DFT results

DFT (r2SCAN) predicts that HfZr4Zn5 in P4/mmm (-1.6% uniaxial strain along [100]) has a computed band gap of 0.00 eV.